Simulation summary

Calculations on a Ga atom (bonded to 4 O; 3.96 Å from the defect) at an O vacancy (charge 0; the missing O was bonded to 2 In and 1 Ga; nearest metals Ga at 1.4 Å, In at 1.7 Å, In at 2.3 Å, Ga at 3.3 Å and Zn at 3.8 Å) in low-density amorphous InGaZnO4 (4.75 g/cm³) with r2SCAN (remark: not checked against measurements; a learned potential made the glass; with the core hole its sign may differ) yield an initial-state contribution to the Ga 1s binding energy shift from the average over Ga atoms in the defect-free film of 0.23 eV and a ΔE_B(Ga 1s, initial state) with respect to the same site in the defect-free cell of 0.03 eV.